α-quartz GeO₂ [P3₁21, trigonal], C interstitial (Cᵢ)
functional: r2SCAN with HSE06 band edges
remark: a lower state may be missing; the host's gap may be too narrow
(2+/0) thermodynamic transition level above the valence band edge: 2.73 eV
(2+/0) thermodynamic transition level below the conduction band edge: 2.75 eV

monoclinic HfO₂ [P2₁/c, monoclinic], substitutional S impurity at the O site (S_O), 3-fold Hf-coordinated O site, mean distance 2.08 Å, total magnetic moment 1 μB for q = +3 and 0 μB for q = +2
functional: r²SCAN
remark: it has rearranged away from the named sites; one charge is never the lowest (negative U); such energies were too low in their lab check
vertical luminescence energy for conduction-band electron capture, initial defect charge +3: 3.13 eV

Si(100)-(2×1) with Cl-saturated dimers (1 Cl on each dimer Si), recoil ejection of Cl from the surface, Cl knocked outward at 0° to the surface normal, no atom higher, 1 Cl-Si bond to the substrate, 1.18 nm² supercell at 0 K
functional: r2SCAN molecular dynamics
remark: this method missed its lab check on differences between elements' cohesive energies; from the kinematics of one elastic head-on hit from behind, so not a sputtering threshold
kinematic minimum of the He ion energy for producing the threshold recoil: 13.8 eV
kinematic minimum of the Ne ion energy for producing the threshold recoil: 5.43 eV
kinematic minimum of the Ar ion energy for producing the threshold recoil: 5.04 eV
kinematic minimum of the Kr ion energy for producing the threshold recoil: 6.01 eV
kinematic minimum of the Xe ion energy for producing the threshold recoil: 7.50 eV
critical electron-beam energy for recoil ejection: 75.5 keV

Ge-doped GaN (P63mc, 2.78% of N sites substituted, 1.2×10²¹ cm⁻³), periodic dopants in charge state q = 0, undoped lattice parameters from r2SCAN, w/o SOC
functional: r²SCAN
remark: not checked against measurements
CBM energy of the doped crystal relative to the pristine CBM, after alignment at the host cores: 0.100 eV
unfolded spectral weight of the conduction band minimum: 93 %
CBM weight on Ge: 1.0 %
CBM exchange splitting ΔE_ex (minority − majority): 0.016 eV

W(110) with a (2×1) overlayer of 0.5 ML O in threefold hollow sites, reaction Hf(NEtMe)4 → C12H31HfN4* + H* (by C-H scission, on the surface's metal atoms; Hf(NEtMe)4 = tetrakis(ethylmethylamido)hafnium), cell footprint 1.13 nm²
functional: rev-vdW-DF2//r2SCAN+rVV10
remark: not checked against measurements
adsorbed-product state energy with respect to the isolated reactants (with annealing of the surface): -2.44 eV

underdense amorphous InGaZnO₄ of density 4.75 g/cm³, Ga atom (bonded to 4 O; 2.93 Å from the defect) at an O vacancy (charge +2; the missing O was bonded to 2 Ga and 1 Zn; nearest metals Ga at 2.5 Å, Ga at 2.9 Å, Zn at 3.0 Å, Ga at 3.6 Å and In at 3.8 Å)
functional: r²SCAN
remark: such values missed their lab check; a learned potential made the glass
quadrupole interaction constant C_Q of the ⁷¹Ga nucleus: 20.3 MHz
EFG asymmetry parameter η: 0.30

N_O defect in a-In-Ga-Zn-O with a cation ratio of In:Ga:Zn = 4:2:3, O site originally coordinated by Zn (1.94 Å) and three In (2.12, 2.24 and 2.28 Å)
functional: HSE
remark: a learned potential made the glass; not checked against measurements, and a related check on crystals missed; a single hole may be bound too weakly; one site in one model
effective electron–electron correlation energy U: -0.35 eV

dissociative electron attachment to gas-phase AlCl(NH₂)₂ producing AlCl(NH₂)⁻ and NH₂
functional: CCSD(T)//ωB97X-D3(BJ)
remark: not checked against measurements
minimum energy thermochemically required for the reaction at 0 K: 2.86 eV